Calculated properties

HfO2 [Pca21], vacancy of Hf, net spin 0 μB at charge 0 and 1 μB at charge -1 | DFT-HSE06 (remark: the same atoms are lower as another defect; a lower electronic state was found; the carrier changes its orbital on the way; one vibration describes it poorly; from an extrapolated curve; such barriers missed their lab check, and real ones can be far lower) | classical capture barrier from the configuration-coordinate curves (electron capture at charge 0) 0.00 eV